Simulation summary

[PBEsol ΔSCF on r2SCAN+rVV10 geometries] hydroxylated hexagonal La2O3(0001), with 10.0 OH per nm², O atom (in C2H3O2; bonded to C, and to La of the surface; accepting an H bond from O; one of 2 alike) of reacted acetic acid (split into C2H3O2 (on La) and H (on O)), coverage 0.83 per nm² (remark: its lab check passed, but had no case like this; one of several forms of this termination; the surface is metastable, as it has a lower form; the substrate's O line converged slowly; other products may be lower; a little less sure, as it converged slowly): core-level O 1s binding-energy shift (relative to the substrate's own line) = 3.09 eV
[PBEsol] diffusive transport of palladium along the Rh(111)/TiN(111) coincidence interface (TiN terminated by Ti), commensurate 16:13 interface supercell, rotated 13.9°, TiN strained -0.4%/-0.4% (remark: the same calculation in r2SCAN missed its lab check; an idealized interface; metastable, as the host can rebuild around the defect): activation energy including any defect formation (along [-101]) = 3.45 eV, activation energy including any defect formation (along [1-21]) = 3.45 eV, activation energy in the easiest direction minus the bulk's = -0.49 eV, activation energy in the easiest direction minus the bulk's, plus the segregation energy = -0.68 eV
[PBE0-D3(BJ)//ωB97X-D3(BJ)] reactant complex of the gas-phase abstraction Mo((CH3)3CN)2Cl2 + CH3 → Mo((CH3)3CN)2Cl + CH3Cl, spin-1/2 state (remark: not checked against measurements): enthalpy at 298 K relative to the separated reactants = -6.6 kJ/mol
[DD-PBE0] Cl interstitial in amorphous In-Ga-Zn-O (In:Ga:Zn = 2:1:1), mean over sites, Fermi level at the conduction band minimum, against ½Cl2 (remark: a learned potential made the glass; not checked against measurements): formation energy (charge -1) = -1.23 eV